First-principles data

1. non-crystalline Ga-Zn oxide of metal composition Ga:Zn = 2:1, O atom (bonded to 2 Ga and 1 Zn; 2.38 Å from the defect) at interstitial H (charge -1; as a hydroxyl; nearest metals Ga at 2.4 Å, Ga at 2.6 Å, Ga at 2.8 Å, Ga at 2.9 Å and Ga at 3.1 Å): DFT (r2SCAN) (remark: not checked against measurements; a learned potential made the glass; metals trap two of the electrons; without the cell's charged background, about 0.2 eV higher per unit of positive charge; with the core hole its sign may differ) initial-state O 1s core-level binding energy shift relative to the O average in the defect-free film -0.24 eV, initial-state O 1s core-level binding energy shift relative to the same atom in the defect-free structure 0.03 eV
2. non-crystalline In-Zn oxide of metal composition In:Zn = 1:3, O atom (bonded to 1 In and 3 Zn; 3.69 Å from the defect) at an O vacancy holding one H (charge +1; as H on metal; the missing O was bonded to 4 Zn; nearest metals Zn at 1.9 Å, Zn at 2.0 Å, Zn at 2.0 Å, Zn at 3.0 Å and Zn at 3.5 Å): DFT (r2SCAN) (remark: not checked against measurements; a learned potential made the glass; without the cell's charged background, about 0.2 eV higher per unit of positive charge; with the core hole its sign may differ) initial-state O 1s core-level binding energy shift relative to the O average in the defect-free film 0.24 eV, initial-state O 1s core-level binding energy shift relative to the same atom in the defect-free structure 0.04 eV